Task: estimate the SG4 result for Ag2ZnSiO4 (space group Pc) (+0.5% strain applied along the [001] axis).
Answer: calculated energy band gap 0.57 eV

Q: What does r²SCAN give for CsCaCO3F (space group P-6m2) (in the CsSrCO3F lattice) (remark: without LO-TO splitting)?
A: The highest-frequency Γ mode without LO–TO splitting is 1444 1/cm.